DFT results

[HSE06 on r2SCAN geometries] InGaZnO₄ in a low-density amorphous state at 5.53 g/cm³, In atom (bonded to 5 O; 3.38 Å from the defect) at an O vacancy holding two H (charge 0; as two H on metals; the missing O was bonded to 1 In and 2 Ga; nearest metals Ga at 1.6 Å, In at 2.2 Å, Ga at 2.5 Å, Zn at 2.9 Å and Ga at 3.6 Å) (remark: such values missed their lab check, which had only other elements; a learned potential made the glass): C_Q(¹¹⁵In) = 168 MHz